Calculated properties

With MS1, we obtain for the (100) surface of Ta2Pd4Au3 (space group C2/m) (8.4 Å film) a calculated band-gap energy of 0.0 eV.
With r²SCAN, we obtain for In5Al3P3As5 (space group Pm) a calculated widest band gap in the vicinity of the Fermi level of 1.228 eV and a calculated energy separation between the highest filled and lowest empty states of 1.228 eV.
Calculations on Al substituting for Zn in RuRhZnSn (space group F-43m) (1 in 8) with r2SCAN+D3(BJ) (remark: doubtful: it includes the strain energy of another functional's geometry) yield a substitutional energy of -1.2 eV.
With PBEsol, we obtain for a neutral Co-on-Nb antisite in Heusler NbCo2Al (space group Fm-3m) (32-atom cell, from the pure elements) a defect formation energy of 1.4 eV.
Calculations on BaSbAs(11-20) surface (space group P3m1) (14.4 Å film) with HSE06 yield an electron work function of 3.6 eV.
With Stillinger-Weber (force field), we obtain for ZnCd7S2Se4Te2 (space group Imm2) a volume of 28 Å³ per atom.
Calculations on a neutral hafnium-on-aluminum antisite defect (Hf_{Al}) (site 1 of 2) in intermetallic HfZr12Al3 (space group P4/mmm) (32-atom cell) with r²SCAN yield a mean outward relaxation of the nearest neighbours around the defect of 0.035 Å and a largest host-atom relaxation distance of 0.053 Å.
Calculations on zinc-site cadmium (Cd_{Zn}) (site 1 of 6) in AgZn3InS5 (silver zinc indium sulfide) (space group P1) (1 in 12) with LDA yield a calculated widest band gap in the vicinity of the Fermi level of 1.196 eV and a calculated energy separation between the highest filled and lowest empty states of 1.196 eV.
Calculations on Zr4CO (space group P2/m) with r²SCAN yield a volume of 17 Å³ per atom.
Calculations on a (110) slab of LaRhGe (lanthanum rhodium germanide) (space group I41md) (4.6 Å film) with r²SCAN yield a surface energy σ of 1.1 J/m2.
Calculations on Au substituting for Pt (next to 4 Al, 4 Ni and 4 Pt) in Pt4Ni3Al2 (space group C2/m) (1 in 16) with mBEEF (remark: doubtful: it includes the strain energy of another functional's geometry) yield a substitutional energy of 0.8 eV.
With LDA, we obtain for a (010) slab of Pb5CdS6 (lead cadmium sulfide) (space group C2/m) (12.3 Å film) (remark: doubtful: it includes the strain energy of another functional's geometry) a surface energy σ of 0.5 J/m2.